When a neutral Ga-on-Zn antisite in Ca2ZnGa6 (C2/m) (36-atom cell) is calculated with SG4, the electronic density of states near the Fermi level (within about 0.4 eV) is 0.340 states/eV per atom. When substitutional scandium on the platinum site (next to 3 Pt and 3 Te) in mitrofanovite Pt3Te4 (1 of 12 replaced) is calculated with vdW-DF2, the electronic density of states near the Fermi level (within about 0.4 eV) is 0.496 states/eV per atom. When Zr3AlSe (Cmcm) is calculated with DFT-HSE06, the electronic density of states near the Fermi level (within about 0.4 eV) is 0.424 states/eV per atom. When the neutral lanthanum self-interstitial in La2AgBi (P4/mmm) (32 atoms/cell) is calculated with HSEsol, the electronic density of states near the Fermi level (within about 0.4 eV) is 0.722 states/eV per atom. We ran r2SCAN+rVV10 on Fe substituting for Pt in PtNi3CuAl3 (P4mm) (1 in 4) and found that its electronic density of states near the Fermi level (within about 0.4 eV) is 0.450 states/eV per atom, its spin polarisation of the electronic states near the Fermi level is -10.02 %, its total spin magnetic moment of the cell is 2.561 Bohr magnetons and its max. atomic spin moment ms is 2.817 Bohr magnetons. We ran vdW-DF2 on SrAuAs (P-6m2) and found that its electronic density of states near the Fermi level (within about 0.4 eV) is 0.205 states/eV per atom. When a neutral vacant carbon site in Ti3CN2 (P4/nmm) (48 atoms/cell) is calculated with DFT-PBEsol, the electronic density of states near the Fermi level (within about 0.4 eV) is 0.354 states/eV per atom. When Zr3Pt2NiAl3 (P-62m) is calculated with TPSS, the electronic density of states near the Fermi level (within about 0.4 eV) is 0.469 states/eV per atom.